DFT results

With r2SCAN, we obtain for Mn2C (Pnnm) (remark: without LO-TO splitting) a highest zone-center phonon of 676 cm⁻¹.